Task: estimate the DFT-LDA result for CaY2Cu (P4/mmm).
Answer: D(E) averaged from about 0.2 eV below to about 0.2 eV above EF 1.339 states/eV per atom and mean Fermi velocity ⟨vF⟩ 2.152 10⁵ m/s

Q: What does LDA (VWN) give for tetragonal molybdenum(IV) oxide?
A: The D(E) averaged from about 0.2 eV below to about 0.2 eV above EF is 0.940 states/eV per atom, the spin polarisation near the Fermi level is 31.32 % and the max. atomic spin moment ms is 0.925 μB.

Q: What does HSE06 hybrid DFT give for AgSb2 (P-3m1)?
A: The D(E) averaged from about 0.2 eV below to about 0.2 eV above EF is 0.385 states/eV per atom.

Task: estimate the r2SCAN meta-GGA result for VInO2 (R-3m).
Answer: D(E) averaged from about 0.2 eV below to about 0.2 eV above EF 0.520 states/eV per atom, mean Fermi velocity ⟨vF⟩ 1.790 10⁵ m/s, spin polarisation near the Fermi level 78.82 % and max. atomic spin moment ms 1.553 μB

Q: What does BEEF-vdW give for Cu3Al5 (P-6m2)?
A: The D(E) averaged from about 0.2 eV below to about 0.2 eV above EF is 0.294 states/eV per atom.

Task: estimate the vdW-DF2 result for Co2AlGe2 (P-3m1) (-1% biaxial strain in the (0001) plane).
Answer: D(E) averaged from about 0.2 eV below to about 0.2 eV above EF 0.396 states/eV per atom, energy difference ΔE with respect to the unstrained lattice 1.432 meV/atom and mean in-plane stress σ∥ (positive = tensile) -1.498 GPa

Task: estimate the HSE06 hybrid DFT result for YTaSb (P4/nmm) (with the lattice vectors of YHfSb).
Answer: D(E) averaged from about 0.2 eV below to about 0.2 eV above EF 0.512 states/eV per atom

Q: What does DFT-LDA give for NbCoMo4 (Cmm2) (biaxial ε∥ = +1.6%, (001) plane)?
A: The D(E) averaged from about 0.2 eV below to about 0.2 eV above EF is 0.776 states/eV per atom.

Q: What does HSE06 hybrid DFT give for Ta2MoSi (P42/mmc)?
A: The D(E) averaged from about 0.2 eV below to about 0.2 eV above EF is 0.242 states/eV per atom.

Q: What does rev-vdW-DF2 give for AgCu2SiS4 (I-42m)?
A: The D(E) averaged from about 0.2 eV below to about 0.2 eV above EF is 0.759 states/eV per atom.

Q: What does HISS give for PtLiZn (I4mm) (with the lattice vectors of PtAuZn)?
A: The D(E) averaged from about 0.2 eV below to about 0.2 eV above EF is 0.214 states/eV per atom and the mean Fermi velocity ⟨vF⟩ is 10.38 10⁵ m/s.

Task: estimate the DFT (PBEsol) result for Ti2Ga (I4/mmm).
Answer: D(E) averaged from about 0.2 eV below to about 0.2 eV above EF 0.668 states/eV per atom, mean Fermi velocity ⟨vF⟩ 3.107 10⁵ m/s, isotropically averaged Drude plasma energy 3.622 eV, ħω_p,ab 4.203 eV, ħω_p,c 2.007 eV and direction-averaged resistivity scaling figure of merit (ρ0λ) 13.72 10⁻¹⁶ Ω m²

Task: estimate the LDA (VWN) result for Co2MoSi3 (P-4m2).
Answer: D(E) averaged from about 0.2 eV below to about 0.2 eV above EF 0.059 states/eV per atom

Task: estimate the r2SCAN meta-GGA result for VIrNi (P63/mmc).
Answer: D(E) averaged from about 0.2 eV below to about 0.2 eV above EF 0.950 states/eV per atom

Task: estimate the DFT-LDA result for Ru2PtAl3 (Cmmm).
Answer: D(E) averaged from about 0.2 eV below to about 0.2 eV above EF 0.273 states/eV per atom

Q: What does DFT (PBEsol) give for TiCoSi (P-62m) (under uniaxial strain of +2.4% in the [11-20] direction, other dimensions fixed)?
A: The D(E) averaged from about 0.2 eV below to about 0.2 eV above EF is 0.774 states/eV per atom, the energy difference ΔE with respect to the unstrained lattice is 7.376 meV/atom and the longitudinal stress in uniaxial tension (+) or compression (−) is 7.452 GPa.